Calculated properties

Zr2Co3Al in P63/mmc by DFT (PBEsol) => softest optical mode frequency at q = 0 (negative if unstable) 60.42 cm-1
Ta5Pt in Cmmm by DFT (PBEsol) => softest optical mode frequency at q = 0 (negative if unstable) 81.69 cm-1
Al3 Rh7 in C2/m, No. 12 by PET-MAD-S 1.6 (machine-learned potential) => softest optical mode frequency at q = 0 (negative if unstable) 96.58 cm-1
Mg1 S4 Y8 in I4/m, No. 87 by PET-OMAD-S (machine-learned potential) => softest optical mode frequency at q = 0 (negative if unstable) -265.0 cm-1
B1 Ni6 Sn2 in Fm3̄m, No. 225 by DFT (PBEsol) => softest optical mode frequency at q = 0 (negative if unstable) 96.35 cm-1
In1 Mg5 Pt6 in Immm, No. 71 by DFT (PBEsol) => softest optical mode frequency at q = 0 (negative if unstable) 77.56 cm-1
Y5Bi4Se in I4/m by DFT (PBEsol) => softest optical mode frequency at q = 0 (negative if unstable) 46.43 cm-1
Al1 Rh1 Ru1 Ti1 in F4̄3m, No. 216 by DFT (PBEsol) => softest optical mode frequency at q = 0 (negative if unstable) 235.9 cm-1
Bi1 N1 O4 in Aem2, No. 39 by rVV10 => softest optical mode frequency at q = 0 (negative if unstable) 67.03 cm-1
Co6PdNi in P3m1 by EAM (force field) => softest optical mode frequency at q = 0 (negative if unstable) 47.22 cm-1
Pt5Cu in C2/m by MEAM (force field) => softest optical mode frequency at q = 0 (negative if unstable) 77.41 cm-1
Br4 In1 K3 in I4/mmm, No. 139 by DFT (PBEsol) => softest optical mode frequency at q = 0 (negative if unstable) 15.87 cm-1
Fr4HfTe4 in I-42m by DFT (PBEsol) => softest optical mode frequency at q = 0 (negative if unstable) 23.78 cm-1, ε∞ (isotropic average) 4.351, n_avg (long-wavelength limit, mean over directions) 2.086, linear birefringence (e-ray index minus o-ray index) -0.004
Ta2PdAl3 in P63/mmc by PET-OMAD-S (machine-learned potential) => softest optical mode frequency at q = 0 (negative if unstable) 95.55 cm-1
CuSn2GaO4 in C2/m by SevenNet-l3i5 (machine-learned potential) => softest optical mode frequency at q = 0 (negative if unstable) 80.26 cm-1
Cl6 Hg1 Rb1 Tl1 in P312, No. 149 by MACE-MPA-0 (machine-learned potential) => softest optical mode frequency at q = 0 (negative if unstable) 22.57 cm-1
Ge1 Pt1 Zr1 in P6₃mc, No. 186 by DFT (PBEsol) => softest optical mode frequency at q = 0 (negative if unstable) 83.46 cm-1
In2 Pt1 Sc1 in I4/mmm, No. 139 by SevenNet-0 (machine-learned potential) (remark: doubtful: it relaxed to a cell whose proportions differ from the given one's by over 8%) => softest optical mode frequency at q = 0 (negative if unstable) 27.30 cm-1
Mg1 O3 Pt1 in R3c, No. 161 by MACE-MPA-0 (machine-learned potential) => softest optical mode frequency at q = 0 (negative if unstable) 165.7 cm-1
Ag2 Mg2 Sn2 Sr1 in R3̄m, No. 166 by DFT (PBEsol) => softest optical mode frequency at q = 0 (negative if unstable) 47.42 cm-1
IrIn2O6 in Pnnm by MACE-MPA-0 (machine-learned potential) => softest optical mode frequency at q = 0 (negative if unstable) 57.66 cm-1
Fe1 Sc5 in C2/m, No. 12 by DFT (PBEsol) => softest optical mode frequency at q = 0 (negative if unstable) 98.78 cm-1
Co3 Pt5 in P4/mmm, No. 123 by MACE-MPA-0 (machine-learned potential) => softest optical mode frequency at q = 0 (negative if unstable) 51.69 cm-1
Al1 Pd3 in I4/mcm, No. 140 by PET-OMat-S (machine-learned potential) => softest optical mode frequency at q = 0 (negative if unstable) 60.75 cm-1
Au2 Ba1 Ga1 Si1 in P4/nmm, No. 129 by MACE-MPA-0 (machine-learned potential) => softest optical mode frequency at q = 0 (negative if unstable) 28.86 cm-1
Pd1 Rh8 in I4/mmm, No. 139 by DFT (PBEsol) => softest optical mode frequency at q = 0 (negative if unstable) 146.7 cm-1
Mn7 Nb6 in R3̄m, No. 166 by r2SCAN meta-GGA => softest optical mode frequency at q = 0 (negative if unstable) 70.62 cm-1
Ti2Ag5 in I4/mmm by EAM (force field) => softest optical mode frequency at q = 0 (negative if unstable) 50.47 cm-1
ordered In₀.₅Ga₀.₅Se in Pmma, No. 51 by PET-MAD-S 1.6+D3(BJ) (machine-learned potential) => softest optical mode frequency at q = 0 (negative if unstable) 15.41 cm-1
Ba1 Ga1 O5 Ta1 in C2/c, No. 15 by DFT (PBEsol) => softest optical mode frequency at q = 0 (negative if unstable) 54.95 cm-1
Co9 Mo1 Ta2 in P3̄m1, No. 164 by MACE-MPA-0 (machine-learned potential) => softest optical mode frequency at q = 0 (negative if unstable) 91.76 cm-1
MgCd4S3Se2 in R3m by PET-MAD-S 1.6 (machine-learned potential) => softest optical mode frequency at q = 0 (negative if unstable) 26.95 cm-1